Crystal  Space group  Theory  Result
triclinic Sr3FeNb2O9  P-1, #2  r2SCAN+U  effective mass of holes in the [101] direction 2.3 m₀
tetragonal Fr2K5O2Cl3  I4/mmm, #139  r2SCAN+rVV10  hole eff. mass (ab plane) 1.4 m₀; c-axis hole effective mass 32 m₀
trigonal Gd2SiAt2  P-3m1, #164  r2SCAN+rVV10  hole eff. mass (ab plane) 0.72 m₀; c-axis hole effective mass 6.0 m₀
rhombohedral LaAlH6  R-3m, #166  r2SCAN  hole eff. mass (ab plane) 0.88 m₀; c-axis hole effective mass 1.1 m₀
orthorhombic Rb2Co2O3  Pnma, #62  r2SCAN+U  hole effective mass along the b axis 2.5 m₀; c-axis hole effective mass 3.9 m₀
monoclinic CsAtBr4  C2/c, #15  r2SCAN+rVV10  mh at 5° to the (001) plane normal 2.1 m₀; hole mass 5° off the a-axis 4.2 m₀; hole effective mass along the b axis 5.4 m₀
Ag3SbS4  I-42m  r2SCAN  hole eff. mass (ab plane) 0.99 m₀; c-axis hole effective mass 0.76 m₀
rhombohedral ZnMnTeSe  R3m, #160  r2SCAN+rVV10  hole eff. mass (ab plane) 0.42 m₀; c-axis hole effective mass 3.5 m₀
orthorhombic BaPbSi2O6  Cmcm, #63  r2SCAN  hole effective mass along a 1.4 m₀; c-axis hole effective mass 13 m₀; hole effective mass along the b axis 36 m₀
CuScOSe  P4/nmm  r2SCAN  hole eff. mass (ab plane) 0.56 m₀; c-axis hole effective mass 2.2 m₀
BaCu(PO4)F  P212121  r2SCAN  hole effective mass along a 1.0 m₀; c-axis hole effective mass 33 m₀
RhNbO4  C2/m  r2SCAN  hole effective mass along the b axis 0.26 m₀; hole effective mass at 7° from the a* axis 1.8 m₀; mh at 7° to [001] 7.6 m₀